dissociation of adsorbed cyclo[C(CH₂CH₃)CH₂CH₂CH₂CH₂CH₂] into cyclo[C(CH₂CH₃)CH₂CH₂CH₂CH₂CH]* and H* on Ru(10-11) / optB88-vdW//rev-vdW-DF2 (remark: not checked against measurements) / surface reaction energy ΔE, each adsorbate in its own cell: -0.59 eV
amorphous Al2O3 with 7.2 OH per nm², tricarbonyl(cycloheptatriene)molybdenum adsorbed on a full inhibitor layer of acetic acid (bound by AcOH + OH* → C2H3O2* + H2O; 5.4 per nm²), less one molecule per cell,, 1.11 nm² cell, gas at 10 Pa / transition-state theory on rev-vdW-DF2//r2SCAN+rVV10 (remark: not checked against measurements; one patch of a glass that a learned potential made; the reference layer relaxed to a lower form; the slab has a lower form; with estimated vibrations) / log10(equilibrium coverage) of the molecularly adsorbed species at 250 °C, as a fraction of sites and with reactions neglected: -7.8